Crystal; Space group; Functional; Result
Na₂VO(P₂O₇); P2₁/c, no. 14; r2SCAN+U; "hole effective mass m_h* at 3° from [001] 3.1 m_0; valence-band hole effective mass at an angle of 3° to the reciprocal axis a* 45 m_0"
C₈H₁₈N₂O₄; P1̄, no. 2; r2SCAN+rVV10; "E_above_hull 93 meV atom⁻¹; atomization energy per atom 4.34 eV per atom; ρ_calc 1.40 g/cm3"
La₄GaCBi; Cmcm, no. 63; DFT-r2SCAN; "L* value 72; color coordinate a* -1; CIE b* 3; chroma in the CIE L*a*b* colour space 3"
ZrSnSe₄; Imm2, no. 44; r2SCAN+rVV10; "per-atom electron population of the occupied Zr(4d) states 2.8; per-atom electron population of the occupied Sn(5s) states 1.8; band center ε_5s − E_VBM of occupied Sn states -5.55 eV; per-atom electron population of the occupied Sn(5p) states 1.8; per-atom electron population of the occupied Se(4p) states 4.4; band center ε_4p − E_VBM of occupied Se states -3.09 eV"
HfTi₆Sn; Amm2, no. 38; DFT-r2SCAN; "per-atom electron population of the occupied Sn(5p) states 3.3; occupied Sn 5p band centre relative to E_F -3.07 eV"
RbNiRuBr₆; P312, no. 149; DFT-HSE06; calculated energy gap 1.95 eV
La₂ScPd₄Sn₃; P4̄m2, no. 115; DFT-r2SCAN; DOS at E_F with SOC 0.72 per eV per atom
Mg2Ni3Sn; P63/mmc; DFT-r2SCAN; "L* value 77; color coordinate a* 4; CIE b* 2; chroma in the CIE L*a*b* colour space 4"